DFT results

Compound & Space group & Theory & Result \\
\hline
NbPtZn & Immm & DFT (r2SCAN) & first-neighbor distance r(Pt–Zn) 2.56 angstrom; smallest zinc–zinc separation d$_{min}$ 2.56 angstrom; smallest niobium–niobium separation d$_{min}$ 2.61 angstrom \\
C18H30N12NiO8S6 & P-1 & r2SCAN+rVV10 & first-neighbor distance r(C–S) 1.70 angstrom; first-neighbor distance r(Ni–N) 1.89 angstrom \\
KTl(BH4)2 & R-3m & DFT (r2SCAN) & first-neighbor distance r(B–H) 1.22 angstrom; first-neighbor distance r(K–H) 2.73 angstrom; first-neighbor distance r(Tl–H) 2.87 angstrom \\
monoclinic AgPd$_{2}$Te$_{2}$ & C2/m & DFT (r2SCAN) & first-neighbor distance r(Pd–Te) 2.72 angstrom; first-neighbor distance r(Ag–Pd) 2.83 angstrom \\
cubic K$_{4}$AgNp$_{3}$O$_{12}$ & Im$\bar{3}$m & DFT (r2SCAN) & first-neighbor distance r(Np–O) 1.87 angstrom; first-neighbor distance r(Ag–O) 2.41 angstrom; first-neighbor distance r(K–O) 3.03 angstrom \\
orthorhombic B₃FrH₁₂Sr & P2₁2₁2 & DFT (r2SCAN) & first-neighbor distance r(B–H) 1.21 angstrom; first-neighbor distance r(Sr–H) 2.51 angstrom; first-neighbor distance r(Fr–H) 3.08 angstrom \\
rhombohedral AgMnCl$_{3}$ & R$\bar{3}$ & r2SCAN+U & first-neighbor distance r(Mn–Cl) 2.53 angstrom; first-neighbor distance r(Ag–Cl) 2.64 angstrom \\
tetragonal CoRu$_{3}$Ga$_{4}$ & P4/mmm & DFT (r2SCAN) & first-neighbor distance r(Co–Ga) 2.52 angstrom; first-neighbor distance r(Ru–Ga) 2.57 angstrom \\
Ba7In(BO3)6 & R-3 & DFT (r2SCAN) & first-neighbor distance r(B–O) 1.37 angstrom; first-neighbor distance r(In–O) 2.18 angstrom; first-neighbor distance r(Ba–O) 2.64 angstrom \\
tetragonal Rb$_{4}$NaCu$_{3}$F$_{12}$ & I4/mmm & DFT (r2SCAN) & first-neighbor distance r(Cu–F) 1.86 angstrom; first-neighbor distance r(Na–F) 2.19 angstrom; first-neighbor distance r(Rb–F) 2.91 angstrom \\
monoclinic CaV$_{2}$TeO$_{8}$ & C2/m & DFT (r2SCAN) & first-neighbor distance r(V–O) 1.64 angstrom; first-neighbor distance r(Te–O) 2.12 angstrom; first-neighbor distance r(Ca–O) 2.34 angstrom \\
orthorhombic TlUSeS$_{2}$ & Pmmn & r2SCAN+rVV10 & first-neighbor distance r(U–Se) 2.66 angstrom; first-neighbor distance r(U–S) 2.69 angstrom; first-neighbor distance r(Tl–Se) 3.05 angstrom \\